DFT results

formula; symmetry; method; compression modulus [GPa]
HgNaAs; Pnma; r²SCAN+rVV10; 46